scalar-relativistic r2SCAN gives a two-atom system of uncharged Al and Se in free space (lowest electronic state found) an E(next) − E(lowest) for the electron configurations found at R = 0.7 Å of 0.97 eV.

scalar-relativistic r2SCAN predicts that an isolated pair of neutral Ne and Br atoms (lowest electronic state found) has an E(next) − E(lowest) for the electron configurations found at R = 0.25 Å of 0.90 eV, an E(next) − E(lowest) for the electron configurations found at R = 2.2 Å of 0.69 eV, an E(next) − E(lowest) for the electron configurations found at R = 2.4 Å of 0.37 eV, an E(next) − E(lowest) for the electron configurations found at R = 2.6 Å of 0.20 eV and an E(next) − E(lowest) for the electron configurations found at R = 2.8 Å of 0.10 eV.

scalar-relativistic r2SCAN predicts that a two-atom system of uncharged Be and Cs in free space (lowest electronic state found) has an E(next) − E(lowest) for the electron configurations found at R = 2.6 Å of 0.49 eV, an E(next) − E(lowest) for the electron configurations found at R = 2.8 Å of 0.24 eV, an E(next) − E(lowest) for the electron configurations found at R = 3 Å of 0.03 eV and an E(next) − E(lowest) for the electron configurations found at R = 3.25 Å of 0.17 eV.

scalar-relativistic r2SCAN gives a two-atom system of uncharged Y and Pt in free space (lowest electronic state found) an E(next) − E(lowest) for the electron configurations found at R = 0.35 Å of 0.66 eV, an E(next) − E(lowest) for the electron configurations found at R = 0.4 Å of 0.31 eV, an E(next) − E(lowest) for the electron configurations found at R = 0.45 Å of 0.22 eV, an E(next) − E(lowest) for the electron configurations found at R = 0.5 Å of 0.27 eV, an E(next) − E(lowest) for the electron configurations found at R = 0.6 Å of 0.88 eV and an E(next) − E(lowest) for the electron configurations found at R = 0.7 Å of 0.92 eV.

scalar-relativistic r2SCAN predicts that a two-atom system of uncharged Be and Ge in free space (lowest electronic state found) has an E(next) − E(lowest) for the electron configurations found at R = 1.3 Å of 0.55 eV, an E(next) − E(lowest) for the electron configurations found at R = 1.4 Å of 0.09 eV, an E(next) − E(lowest) for the electron configurations found at R = 1.5 Å of 0.35 eV, an E(next) − E(lowest) for the electron configurations found at R = 1.6 Å of 0.73 eV, an E(next) − E(lowest) for the electron configurations found at R = 1.8 Å of 0.83 eV and an E(next) − E(lowest) for the electron configurations found at R = 2 Å of 0.85 eV.

scalar-relativistic r2SCAN predicts that a two-atom system of uncharged P and Mn in free space (lowest electronic state found) has an E(next) − E(lowest) for the electron configurations found at R = 1.3 Å of 0.10 eV, an E(next) − E(lowest) for the electron configurations found at R = 1.4 Å of 0.01 eV, an E(next) − E(lowest) for the electron configurations found at R = 1.5 Å of 0.06 eV, an E(next) − E(lowest) for the electron configurations found at R = 1.6 Å of 0.20 eV, an E(next) − E(lowest) for the electron configurations found at R = 1.8 Å of 0.47 eV and an E(next) − E(lowest) for the electron configurations found at R = 2 Å of 0.59 eV.

scalar-relativistic r2SCAN gives a two-atom system of uncharged Cd and Hf in free space (lowest electronic state found) an E(next) − E(lowest) for the electron configurations found at R = 1.6 Å of 0.42 eV, an E(next) − E(lowest) for the electron configurations found at R = 1.8 Å of 0.44 eV, an E(next) − E(lowest) for the electron configurations found at R = 2 Å of 0.19 eV, an E(next) − E(lowest) for the electron configurations found at R = 2.2 Å of 0.02 eV, an E(next) − E(lowest) for the electron configurations found at R = 2.4 Å of 0.17 eV and an E(next) − E(lowest) for the electron configurations found at R = 2.6 Å of 0.27 eV.

scalar-relativistic r2SCAN gives a two-atom system of uncharged Cl and Ni in free space (lowest electronic state found) an E(next) − E(lowest) for the electron configurations found at R = 1.4 Å of 0.92 eV, an E(next) − E(lowest) for the electron configurations found at R = 1.5 Å of 0.57 eV, an E(next) − E(lowest) for the electron configurations found at R = 1.6 Å of 0.32 eV and an E(next) − E(lowest) for the electron configurations found at R = 1.8 Å of 0.06 eV.

scalar-relativistic r2SCAN gives a two-atom system of uncharged He and Te in free space (lowest electronic state found) an E(next) − E(lowest) for the electron configurations found at R = 1.8 Å of 0.33 eV, an E(next) − E(lowest) for the electron configurations found at R = 2 Å of 0.40 eV, an E(next) − E(lowest) for the electron configurations found at R = 2.2 Å of 0.70 eV, an E(next) − E(lowest) for the electron configurations found at R = 2.4 Å of 0.42 eV, an E(next) − E(lowest) for the electron configurations found at R = 2.6 Å of 0.25 eV and an E(next) − E(lowest) for the electron configurations found at R = 2.8 Å of 0.15 eV.

scalar-relativistic r2SCAN gives a two-atom system of uncharged Zr and Pt in free space (lowest electronic state found) an E(next) − E(lowest) for the electron configurations found at R = 1.4 Å of 0.02 eV, an E(next) − E(lowest) for the electron configurations found at R = 1.5 Å of 0.20 eV, an E(next) − E(lowest) for the electron configurations found at R = 1.6 Å of 0.20 eV, an E(next) − E(lowest) for the electron configurations found at R = 1.8 Å of 0.19 eV and an E(next) − E(lowest) for the electron configurations found at R = 2 Å of 0.19 eV.

scalar-relativistic r2SCAN gives a two-atom system of uncharged Fe and Hf in free space (lowest electronic state found) an E(next) − E(lowest) for the electron configurations found at R = 0.3 Å of 0.64 eV, an E(next) − E(lowest) for the electron configurations found at R = 0.35 Å of 0.78 eV, an E(next) − E(lowest) for the electron configurations found at R = 0.4 Å of 0.56 eV, an E(next) − E(lowest) for the electron configurations found at R = 0.45 Å of 0.05 eV, an E(next) − E(lowest) for the electron configurations found at R = 0.5 Å of 0.16 eV and an E(next) − E(lowest) for the electron configurations found at R = 0.6 Å of 0.09 eV.

scalar-relativistic r2SCAN gives a two-atom system of uncharged H and La in free space (lowest electronic state found) an E(next) − E(lowest) for the electron configurations found at R = 0.3 Å of 0.46 eV, an E(next) − E(lowest) for the electron configurations found at R = 0.35 Å of 0.50 eV, an E(next) − E(lowest) for the electron configurations found at R = 0.4 Å of 0.53 eV, an E(next) − E(lowest) for the electron configurations found at R = 0.45 Å of 0.51 eV, an E(next) − E(lowest) for the electron configurations found at R = 0.5 Å of 0.37 eV and an E(next) − E(lowest) for the electron configurations found at R = 0.6 Å of 0.20 eV.

scalar-relativistic r2SCAN gives a two-atom system of uncharged Ta and Os in free space (lowest electronic state found) an E(next) − E(lowest) for the electron configurations found at R = 2 Å of 0.82 eV.

scalar-relativistic r2SCAN gives a two-atom system of uncharged Ge and In in free space (lowest electronic state found) an E(next) − E(lowest) for the electron configurations found at R = 2.2 Å of 0.55 eV and an E(next) − E(lowest) for the electron configurations found at R = 2.4 Å of 0.94 eV.

scalar-relativistic r2SCAN gives a two-atom system of uncharged Fe and W in free space (lowest electronic state found) an E(next) − E(lowest) for the electron configurations found at R = 1.4 Å of 0.14 eV, an E(next) − E(lowest) for the electron configurations found at R = 1.5 Å of 0.16 eV, an E(next) − E(lowest) for the electron configurations found at R = 1.6 Å of 0.18 eV, an E(next) − E(lowest) for the electron configurations found at R = 1.8 Å of 0.33 eV and an E(next) − E(lowest) for the electron configurations found at R = 2 Å of 0.51 eV.

scalar-relativistic r2SCAN gives a two-atom system of uncharged H and Sc in free space (lowest electronic state found) an E(next) − E(lowest) for the electron configurations found at R = 0.6 Å of 0.57 eV, an E(next) − E(lowest) for the electron configurations found at R = 0.7 Å of 0.79 eV, an E(next) − E(lowest) for the electron configurations found at R = 0.8 Å of 0.78 eV, an E(next) − E(lowest) for the electron configurations found at R = 0.9 Å of 0.70 eV, an E(next) − E(lowest) for the electron configurations found at R = 1 Å of 0.60 eV and an E(next) − E(lowest) for the electron configurations found at R = 1.1 Å of 0.43 eV.